Calculated properties

Task: estimate the transition-state theory on r2SCAN+rVV10 (no better than guessing on published processes) result for the initial uptake of MoO2Cl2 after the inhibitor acetylacetone (enol) (100 Pa; a full layer wherever it stays) on clean Pt(111) vs. amorphous HfO$_{2}$ with 6.7 OH/nm² (precursor at 10 Pa) (remark: this method missed its lab check on sticking probabilities; first steps on ideal surfaces, not a film's selectivity; one patch of a glass that a learned potential made; the limits are for a further step that takes 1 s or no time; this approach missed its lab check on selectivity; uptake on HfO2 is rough; uptake on Pt(111) may be too high).
Answer: lower limit of log10 of the uptake rate on Pt(111) over that on HfO2 (250 °C) -1.4, lower limit of log10 of the uptake rate on Pt(111) over that on HfO2 (400 °C) -3.8, upper limit of log10 of the uptake rate on Pt(111) over that on HfO2 (250 °C) 6.7 and upper limit of log10 of the uptake rate on Pt(111) over that on HfO2 (400 °C) 5.6